According to BEEF-vdW, RuPtNi2Si8 in P-1 has a mean density of states in a window of roughly ±0.4 eV centred on E_F of 0.259 states/eV per atom. According to PBEsol, tetragonal Ni₃RuLa₂Si₄ in P4̄m2 has a mean density of states in a window of roughly ±0.4 eV centred on E_F of 0.499 states/eV per atom, a G_VRH of 80.55 GPa, a polycrystalline Young's modulus (Hill) of 203.2 GPa, an elastic stiffness coefficient c11 of 255.3 GPa, an elastic stiffness coefficient c12 of 82.11 GPa and an elastic stiffness coefficient c13 of 101.0 GPa. According to r2SCAN, a neutral vacant Pd site (Va_{Pd}) (site 1 of 5) in tetragonal Pd₁₄VSc in P4/mmm (cell size N_atoms = 32) has a mean density of states in a window of roughly ±0.4 eV centred on E_F of 1.101 states/eV per atom, a spin polarization P close to the Fermi level of 17.96 %, a total magnetic moment per cell of 2.377 μB and a largest on-site spin moment of 1.741 μB. At the optB88-vdW level, Pt-site Pd (PdPt) in trigonal Cu₉NiPt₂ in P3̄m1 (1/6 substitution) shows a mean density of states in a window of roughly ±0.4 eV centred on E_F of 0.528 states/eV per atom. According to PBEsol+SOC, Sc3Sn3Si2 in P-62m has a mean density of states in a window of roughly ±0.4 eV centred on E_F of 0.590 states/eV per atom. According to r2SCAN, Cu-site Ag (AgCu) (site 3 of 3) in trigonal Zn₃Cu₂Ni in P3̄m1 (1/12 substitution) has a mean density of states in a window of roughly ±0.4 eV centred on E_F of 0.338 states/eV per atom. At the HSE06 level, hexagonal Pb₃Zr₅ in P6₃/mcm shows a mean density of states in a window of roughly ±0.4 eV centred on E_F of 0.471 states/eV per atom. At the r²SCAN+SOC level, tetragonal SnGaZn₂Pd₄ in P4/mmm shows a mean density of states in a window of roughly ±0.4 eV centred on E_F of 0.359 states/eV per atom. According to optB88-vdW, P-site Si (SiP) in rhombohedral SrGe₂P₂ in R3̄m (1/14 substitution) has a mean density of states in a window of roughly ±0.4 eV centred on E_F of 0.112 states/eV per atom. According to MN15-L, monoclinic In₂AsPS₂ in Pm has a mean density of states in a window of roughly ±0.4 eV centred on E_F of 0.085 states/eV per atom. At the PBEsol level, Pt-site Ag (AgPt) in rhombohedral Cu₆Pt in R3̄m (1/4 substitution) shows a mean density of states in a window of roughly ±0.4 eV centred on E_F of 0.304 states/eV per atom. According to optB88-vdW, Ta3Re3S11Cl in P1 (middle pair) has a mean density of states in a window of roughly ±0.4 eV centred on E_F of 0.287 states/eV per atom.